DFT results

Calculations on an O vacancy holding one H in amorphous InGaZnO4 (cooled at 3 K/ps) (mean over sites) with r2SCAN (remark: a learned potential made the glass; not checked against measurements; in r2SCAN it would probably ionise first at some sites) yield a lowest E<sub>m</sub> for one H jump from metal to metal, charge +1 of 1.68 eV and a lowest activation energy for one-step transfer of H from metal to oxygen forming OH, charge +1 of 1.29 eV.